Compound, Space group, Case, Theory, Vacuum work function [eV], experiment
YTe2, P4/nmm, "(100) surface, 11.0 Å film", r2SCAN+SOC, 5.45, -
Ru₃TiP₂, No. 26, "(0 1 0)-oriented surface, film 13.6 angstroms in thickness", PBEsol, 4.01, -
Zn₄Rh₅Mg, No. 123, "(1 1 0)-oriented surface, film 4.2 angstroms in thickness", BLYP, 3.95, -
BaB6, Pm-3m, "(110) surface, 9.0 Å film", PBEsol, 4.60, BaB6 (Pm-3m): work function = 3.45 eV (Richardson constant 16 A/cm2K2)